{"formula": "CuAlO₂ (cuprous aluminate)", "sg": "P4mm", "xc": "GGA-PBE", "density of states within about 0.2 eV of the Fermi level [states/eV per atom]": 0.320, "mean Fermi velocity [10⁵ m/s]": 1.598}
{"formula": "TaReMoP₃", "sg": "Amm2", "xc": "PET-OMat-S (machine-learned potential)", "lowest optical phonon at the zone centre (negative if imaginary) [cm⁻¹]": 73.99}
{"formula": "CaIn₂P₂", "sg": "P6₃/mmc", "case": "on the lattice of SrIn2P2", "xc": "GGA-PBEsol", "remark": "without LO-TO splitting", "top optical phonon [cm⁻¹]": 273}
{"formula": "ScTaIr₆B", "sg": "F4̄3m", "xc": "MACE-MPA-0 (machine-learned potential)", "shear modulus (Hill average) [GPa]": 145.8, "Young's modulus (Hill average) [GPa]": 379.7, "elastic constant C11 [GPa]": 514.1, "elastic constant C12 [GPa]": 222.0, "elastic constant C44 [GPa]": 145.7}
{"formula": "HfZr₃Cu₂", "sg": "P2/m", "xc": "r2SCAN meta-GGA", "density of states within about 0.4 eV of the Fermi level [states/eV per atom]": 0.613}
{"formula": "Co₃Pd", "sg": "Imm2", "case": "spins ferromagnetic", "xc": "GGA-PBEsol", "lattice constant a [Å]": 2.568, "lattice constant b [Å]": 8.193, "lattice constant c [Å]": 4.393, "density [g/cm³]": 10.18, "mean distance to the nearest neighbour [Å]": 2.481}
{"formula": "2H-LiNbS₂", "xc": "HSE06 hybrid DFT", "theoretical smallest direct gap [eV]": 2.242}
{"formula": "Zr₈N₅", "sg": "P4̄m2", "xc": "DFT-LDA", "remark": "doubtful: it includes the strain energy of another functional's geometry", "energy of formation [eV per atom]": -1.71}
{"formula": "GeC (germanium carbide)", "sg": "P6̄m2", "xc": "r2SCAN+rVV10", "theoretical band gap [eV]": 0.00}
{"formula": "Ba₂TiSnSe₆", "sg": "P4/mmm", "xc": "GGA-PBE", "volume [Å³ per atom]": 29.4}
{"formula": "Hf₃Zr₃CN₅", "sg": "Cm", "xc": "TPSS", "density of states within about 0.4 eV of the Fermi level [states/eV per atom]": 0.257}
{"formula": "Sn₂Si₂CGe₃", "sg": "Pm", "xc": "GGA-PBEsol", "volume [Å³ per atom]": 21.3}
{"formula": "Li₂SiO₃ (lithium metasilicate)", "sg": "Cmc2₁", "case": "-1.2% biaxial strain in the (001) plane", "xc": "DFT-LDA", "mean electron mass [electron masses]": 0.57}
{"formula": "InGaAlN₃", "sg": "P3m1", "case": "+2.4% uniaxial strain along [0001]", "xc": "GW (G₀W₀@PBE)", "theoretical smallest direct gap [eV]": 1.452}
{"formula": "Sn₂Ge₃Se₅", "sg": "C2/m", "case": "+2% biaxial strain in the (001) plane", "xc": "rev-vdW-DF2", "volume [Å³ per atom]": 26.0}
{"formula": "PdPtNi₂", "sg": "P2/m", "xc": "GGA-PBE", "volume [Å³ per atom]": 13.5}